Simulation summary

Ge2STe (Cm), neutral Ge interstitial, 36-atom cell | PBE | largest shift of a host atom: 1.500 Å
CoNi₃Si₈ (cobalt nickel silicide) (Pm-3m), neutral cobalt self-interstitial (Coᵢ), 24-atom cell | PBEsol | largest shift of a host atom: 2.647 Å
Sc₂O₂Se (I4/mmm), neutral selenium self-interstitial (Seᵢ), 25-atom cell | PBEsol | largest shift of a host atom: 1.147 Å
Ga₅AlAs₆ (gallium aluminum arsenide) (P3m1), neutral aluminum self-interstitial (Alᵢ), 36-atom cell | PBEsol | largest shift of a host atom: 2.538 Å